{"compound": "orthorhombic platinum monosilicide (010) surface", "system": "3.6-Å-thick slab", "method": "r2SCAN+rVV10", "work function φ [eV]": 5.2, "measured": "PtSi (Pnma): work function = 4.97 eV"}
{"compound": "tetragonal zirconium trialuminide (100) surface", "system": "10.0-Å-thick slab", "method": "PBE", "work function φ [eV]": 4.0, "measured": "ZrAl3 (phase not stated): work function = 3.31 eV (1400 K, approximate)"}
{"compound": "tetragonal CHfN2Ti2 (110) surface", "space_group": "No. 139", "system": "4.4-Å-thick slab", "method": "PBEsol", "work function φ [eV]": 2.8}
{"compound": "monoclinic Ag2LaNaZn2 (010) surface", "space_group": "No. 8", "system": "4.7-Å-thick slab", "method": "PBEsol", "work function φ [eV]": 3.5}
{"compound": "ordered WTe0.25Se1.75", "system": "2D slab", "method": "LDA", "remark": "doubtful", "work function φ [eV]": 5.1}
{"compound": "NiAs-type SnCu", "space_group": "P63/mmc", "system": "(10-10) surface, 14.3 Å film", "method": "PBEsol", "work function φ [eV]": 4.4}
{"compound": "tetragonal N2NaYZn (100) surface", "space_group": "No. 107", "system": "7.1-Å-thick slab", "method": "PBE", "work function φ [eV]": 2.9}
{"compound": "MoSe4Ta", "system": "point defect As_Se (next to 1 Mo and 2 Ta) in a sheet, 1 out of 24", "method": "optB88-vdW", "work function φ [eV]": 5.7}